Calculated properties

Compound	Theory	Binding energy between the layers [meV/Å^2]	Interface spacing [Å]	Dipole-induced potential step at the interface [eV]
vertical platinum diselenide/molybdenum diselenide heterostructure of monolayers	r²SCAN+rVV10	16.0	3.49	0.0614
vertical magnesium chloride/tungsten disulfide heterostructure of monolayers	r²SCAN+rVV10	12.3	3.44	-0.0868
vertical bismuth tellurobromide/hafnium trisulfide heterostructure of monolayers	r²SCAN+rVV10	12.3	3.39	0.0107
MoSTe on PtTe2	r²SCAN+rVV10	15.6	3.90	-0.142
vertical PtSeS/molybdenum diselenide heterostructure of monolayers	r²SCAN+rVV10	16.3	3.39	0.160
PbFI on In2Se3-tet	r²SCAN+rVV10	10.4	3.68	-0.0608
vertical titanium nitride bromide/tungsten disulfide heterostructure of monolayers	r²SCAN+rVV10	13.8	3.42	-0.0364
vertical gallium germanium telluride/PtSeTe heterostructure of monolayers	r²SCAN+rVV10	13.2	3.90	-0.0775
vertical zirconium nitride bromide/titanium nitride bromide heterostructure of monolayers	r²SCAN+rVV10	12.1	3.47	-0.00193
vertical tungsten ditelluride/W₀.₂₅Mo₀.₇₅S₂ heterostructure of monolayers	r²SCAN+rVV10	17.7	3.64	-0.119
SnO on MgAl2S4	r²SCAN+rVV10	10.2	3.91	0.0901
vertical platinum disulfide/HfSeS heterostructure of monolayers	r²SCAN+rVV10	14.1	3.34	0.00986
Mo0.5W0.5Te2 on GaTe	r²SCAN+rVV10	14.1	3.90	0.0251
vertical MoTeS/WTeSe heterostructure of monolayers	r²SCAN+rVV10	17.8	3.41	0.113
MoS2 on ZrSSe	r²SCAN+rVV10	15.7	3.38	-0.0276
vertical germanium diiodide/In2Se3-tet heterostructure of monolayers	r²SCAN+rVV10	10.9	3.64	-0.0521